{"formula": "La3AuS6", "sg": "P-1", "case": "(110) surface, 10.7 Å thick layer", "xc": "HSE06", "remark": "doubtful: the cells may differ in a second way, such as a distortion that only some of them made, so their differences needn't come from the stated change", "electron affinity [eV]": 4.33}
{"formula": "Cs2LuAgF6", "sg": "Fm-3m", "case": "(110) surface, 9.7 Å thick layer", "xc": "r²SCAN", "electron affinity [eV]": 3.09}
{"formula": "Pb2AuI7", "sg": "P-1", "case": "(100) surface, 12.9 Å film", "xc": "PBEsol", "electron affinity [eV]": 4.94}
{"formula": "In2SeS", "case": "sheet", "xc": "LDA", "electron affinity [eV]": 4.85}
{"formula": "InGa4PSb4", "sg": "R3m", "case": "(11-20) surface, 6.4 Å thick layer", "xc": "BLYP", "electron affinity [eV]": 4.03}
{"formula": "AlBAs2", "sg": "R3m", "case": "(11-20) surface, 3.7 Å thick layer", "xc": "r²SCAN", "electron affinity [eV]": 4.29}
{"formula": "CaCO3", "sg": "P-1", "case": "(001) surface, 6.2 Å thick layer", "xc": "HISS", "electron affinity [eV]": 0.85}
{"formula": "SnPS3", "sg": "R-3", "case": "sheet, 2 layers thick", "xc": "LDA", "electron affinity [eV]": 4.44}
{"formula": "HfWS4", "sg": "P21", "case": "(100) surface, 11.3 Å film", "xc": "PBEsol", "electron affinity [eV]": 4.87}
{"formula": "Sb4STe5", "sg": "Cm", "case": "sheet, 1-layer-thick film", "xc": "HSEsol", "remark": "doubtful", "electron affinity [eV]": 4.19}
{"formula": "AcLaS4", "sg": "Cm", "case": "(010) surface, 5.2 Å film", "xc": "r²SCAN", "electron affinity [eV]": 2.44}
{"formula": "MgTl2Cl4", "sg": "C2/m", "case": "(110) surface, 10.8 Å thick layer", "xc": "SCAN", "electron affinity [eV]": 2.52}
{"formula": "AgInHfS3", "sg": "Cmcm", "case": "(010) surface, 22.5 Å thick layer", "xc": "PBEsol", "electron affinity [eV]": 4.49}
{"formula": "PbBrI", "sg": "Pnma", "case": "(010) surface, 11.2 Å thick layer", "xc": "r2SCAN+rVV10", "electron affinity [eV]": 3.81}
{"formula": "KClF2", "sg": "R-3m", "case": "(11-20) surface, 10.8 Å thick layer", "xc": "PBEsol", "electron affinity [eV]": 3.17}
{"formula": "CdHg2Zn2Se5", "sg": "R3m", "case": "(11-20) surface, 8.4 Å thick layer", "xc": "r2SCAN+rVV10", "electron affinity [eV]": 4.40}
{"formula": "hexagonal LaH3O3", "sg": "P63/m", "case": "(0001) surface, 9.5 Å film", "xc": "BLYP", "electron affinity [eV]": 0.97}
{"formula": "AlGaN2", "sg": "P3m1", "case": "(11-20) surface, 4.7 Å thick layer", "xc": "rSCAN", "electron affinity [eV]": 3.76}
{"formula": "YScCS", "sg": "R3m", "case": "(11-20) surface, 7.1 Å thick layer", "xc": "HSE06", "electron affinity [eV]": 2.38}
{"formula": "WMoS3Se", "sg": "Pmc21", "case": "sheet, 2 layers thick", "xc": "HSE06+D3", "remark": "doubtful", "electron affinity [eV]": 4.34}
{"formula": "Cs4TeHI", "sg": "I4mm", "case": "(100) surface, 8.5 Å film", "xc": "HSEsol", "electron affinity [eV]": 1.57}
{"formula": "PdTeI2", "sg": "P21/m", "case": "sheet, 1-layer-thick film", "xc": "HSE06+D3(BJ)", "electron affinity [eV]": 5.41}
{"formula": "Cs2NaTiCl6", "case": "(110) film, about 11 Å thick, with Br for the outermost Cl", "xc": "HSE06", "electron affinity [eV]": 3.97}
{"formula": "Zn2SiO4", "sg": "I-42m", "case": "(100) surface, 4.7 Å film", "xc": "PBEsol", "electron affinity [eV]": 4.87}